DFT results

Q: What does r2SCAN+U+rVV10 give for BaFe$_2$I$_8$ (C2/m)?
A: The calculated E$_g$ (direct) is 1.46 eV and the calculated SOC-corrected band gap is 1.21 eV.